Computed values

MgRh2Si in P4/mmm, neutral Rh-on-Si antisite, 32-atom cell, from the pure elements by DFT (LDA) (remark: doubtful: it includes the strain energy of another functional's geometry) -> defect formation energy 2.50 eV
ordered InP0.5Sb0.5 in P3m1, neutral missing phosphorus atom (v_P) (site 1 of 3), 36-atom cell, from the pure elements by MACE-MPA-0+D3(BJ) (machine-learned potential) -> defect formation energy 1.33 eV
Hf7C3 in R-3m, neutral missing carbon atom (v_C) (site 2 of 2), 30-atom cell, Hf-rich by DFT (r2SCAN) -> defect formation energy 0.43 eV
InGa3Al2P6 in C2, neutral phosphorus self-interstitial (P_i), 36-atom cell, from the pure elements by MACE-MPA-0 (machine-learned potential) -> defect formation energy 2.42 eV
NaAu3HfTe4 in P-43m, neutral antisite hafnium on the sodium sublattice (Hf_Na), 36-atom cell, from the pure elements by DFT (r2SCAN) -> defect formation energy 3.92 eV
Nb2WSi3C6 in P3m1, neutral missing carbon atom (v_C) (site 5 of 6), 48-atom cell, from the pure elements by SG4 (remark: doubtful: it includes the strain energy of another functional's geometry) -> defect formation energy 0.83 eV
PtAuBi6 in C2/m, neutral missing platinum atom (v_Pt), 32-atom cell, from the pure elements by r2SCAN+SOC (remark: doubtful: it includes the strain energy of another functional's geometry) -> defect formation energy 0.71 eV
Zr2RuZn3 in R-3m, neutral Zr-on-Ru antisite, 24-atom cell, from the pure elements by r2SCAN+SOC -> defect formation energy 1.13 eV
Cd2Zn2S3Se in P3m1, neutral antisite cadmium on the zinc sublattice (Cd_Zn) (next to 4 S), 32-atom cell, from the pure elements by PET-MAD-S 1.6 (machine-learned potential) -> defect formation energy 0.23 eV
Mn2Pd9Al in P4/mmm, neutral missing palladium atom (v_Pd) (site 2 of 4), 48-atom cell, from the pure elements by PET-OMat-S (machine-learned potential) -> defect formation energy 1.46 eV
LaPd6Te2 in Cm, neutral Pd vacancy (next to 4 La and 8 Pd), 36-atom cell, from the pure elements by DFT (r2SCAN) -> defect formation energy 1.22 eV
Pb2CdSeTe2 in P-3m1, neutral antisite cadmium on the lead sublattice (Cd_Pb), 24-atom cell, from the pure elements by hybrid DFT (HSE06) -> defect formation energy 0.22 eV
ScCu6Si2 in P4/mmm, neutral interstitial oxygen (O_i), 36-atom cell, from the pure elements by hybrid DFT (HSE06) (remark: doubtful: it includes the strain energy of another functional's geometry) -> defect formation energy -1.30 eV
Sr4Au2N in I4/mmm, neutral missing strontium atom (v_Sr) (10-fold site), 35-atom cell, from the pure elements by DFT (PBEsol) -> defect formation energy 1.87 eV
Ru2Pt2NiAl5 in P4/mmm, neutral Ru vacancy, 40-atom cell, from the pure elements by r2SCAN+SOC -> defect formation energy 1.78 eV
Sr5Ca2 in C2/m, neutral O interstitial, 28-atom cell, Ca-rich by hybrid DFT (HSE06) (remark: doubtful: it includes the strain energy of another functional's geometry) -> defect formation energy -5.24 eV